Calculations on MgZr2N3 (Immm, #71) with r²SCAN yield a photon-energy span of the optically clear window above the lowest-lying plasmon mode of 0.68 eV, a width of the photon-energy interval showing hyperbolic behaviour of 0.74 eV, a chroma of 26, a L* of 52, an a* of 26 and a CIELAB yellow-blue coordinate b* of 5.

With r²SCAN, we obtain for CaSc3O2N2 (R-3m, #166) a photon-energy span of the optically clear window above the lowest-lying plasmon mode of 1.43 eV, a width of the photon-energy interval showing hyperbolic behaviour of 0.51 eV, a chroma of 49, a L* of 55, an a* of 26 and a CIELAB yellow-blue coordinate b* of 42.

Calculations on Ac2O2Te5 (Cmcm, #63) with r²SCAN yield a photon-energy span of the optically clear window above the lowest-lying plasmon mode of 0.18 eV, a width of the photon-energy interval showing hyperbolic behaviour of 3.09 eV, a chroma of 2, a L* of 87, an a* of -1 and a CIELAB yellow-blue coordinate b* of 2.

Calculations on perovskite CaNiH3 with r²SCAN yield a photon-energy span of the optically clear window above the lowest-lying plasmon mode of 0.10 eV, a width of the photon-energy interval showing hyperbolic behaviour of 0.00 eV, a chroma of 19, a L* of 45, an a* of 12 and a CIELAB yellow-blue coordinate b* of -15.

With r²SCAN, we obtain for Na4Li8Sn3Sb (I4/mmm, #139) a photon-energy span of the optically clear window above the lowest-lying plasmon mode of 0.00 eV, a width of the photon-energy interval showing hyperbolic behaviour of 0.00 eV, a chroma of 27, a L* of 46, an a* of -5 and a CIELAB yellow-blue coordinate b* of -27.

Calculations on Mg3Zr4N7 (C2/m) with r2SCAN+rVV10 yield a photon-energy span of the optically clear window above the lowest-lying plasmon mode of 1.14 eV, a width of the photon-energy interval showing hyperbolic behaviour of 0.00 eV, a chroma of 14, a L* of 53, an a* of -4 and a CIELAB yellow-blue coordinate b* of -13.

Calculations on Y4ON3 (Pm-3m, #221) with r²SCAN yield a photon-energy span of the optically clear window above the lowest-lying plasmon mode of 0.69 eV, a width of the photon-energy interval showing hyperbolic behaviour of 0.00 eV, a chroma of 27, a L* of 31, an a* of -2 and a CIELAB yellow-blue coordinate b* of -27.

With r²SCAN, we obtain for K12TaO6 (R-3) a photon-energy span of the optically clear window above the lowest-lying plasmon mode of 0.33 eV, a width of the photon-energy interval showing hyperbolic behaviour of 0.00 eV, a chroma of 20, a L* of 36, an a* of 10 and a CIELAB yellow-blue coordinate b* of 17.

Calculations on Ca3Sc2S5 (C2/m) with r²SCAN yield a photon-energy span of the optically clear window above the lowest-lying plasmon mode of 1.67 eV, a chroma of 12, a L* of 33, an a* of 11, a CIELAB yellow-blue coordinate b* of -5 and a minimum ħω_p over polarizations of 2.37 eV.

Calculations on AlTiN2 (R-3m) with r2SCAN+rVV10 yield a photon-energy span of the optically clear window above the lowest-lying plasmon mode of 0.50 eV, a width of the photon-energy interval showing hyperbolic behaviour of 0.82 eV, a chroma of 43, a L* of 51, an a* of 43 and a CIELAB yellow-blue coordinate b* of -4.

Calculations on WO2F (P3121) with r²SCAN yield a photon-energy span of the optically clear window above the lowest-lying plasmon mode of 1.60 eV, a width of the photon-energy interval showing hyperbolic behaviour of 0.00 eV, a chroma of 49, a L* of 80, an a* of -5 and a CIELAB yellow-blue coordinate b* of 49.

Calculations on CaYHf2N4 (Imma) with r²SCAN yield a photon-energy span of the optically clear window above the lowest-lying plasmon mode of 0.92 eV, a width of the photon-energy interval showing hyperbolic behaviour of 0.00 eV, a chroma of 30, a L* of 33, an a* of 1 and a CIELAB yellow-blue coordinate b* of -30.

Calculations on Mg3Zr4NbN8 (R-3m, #166) with r²SCAN yield a photon-energy span of the optically clear window above the lowest-lying plasmon mode of 0.00 eV, a width of the photon-energy interval showing hyperbolic behaviour of 0.00 eV, a chroma of 24, a L* of 45, an a* of 24 and a CIELAB yellow-blue coordinate b* of -3.

With r²SCAN, we obtain for MgScS2 (Fd-3m, #227) a photon-energy span of the optically clear window above the lowest-lying plasmon mode of 0.00 eV, a width of the photon-energy interval showing hyperbolic behaviour of 0.00 eV, a chroma of 14, a L* of 34, an a* of 4 and a CIELAB yellow-blue coordinate b* of -14.

Calculations on K2NiF4-type Ba2RuO4 (I4/mmm, #139) with r²SCAN yield a photon-energy span of the optically clear window above the lowest-lying plasmon mode of 0.83 eV, a width of the photon-energy interval showing hyperbolic behaviour of 0.89 eV, a chroma of 7, a L* of 52, an a* of -7 and a CIELAB yellow-blue coordinate b* of 0.0.

Calculations on ZnSc8Hf6N15 (C2/m) with r²SCAN yield a photon-energy span of the optically clear window above the lowest-lying plasmon mode of 0.67 eV, a chroma of 59, a L* of 44, an a* of 59, a CIELAB yellow-blue coordinate b* of -6 and a minimum ħω_p over polarizations of 3.68 eV.